Computed values

When a Li substitutional on Cd (Li_Cd) in CdZn3Se4 in P-43m, #215 is calculated with the study of a defect (r2SCAN, against HSE06's band edges, with one trapped carrier's self-interaction removed), the ΔEf of the defect at midgap under optimal growth conditions for its formation is 0.05 eV.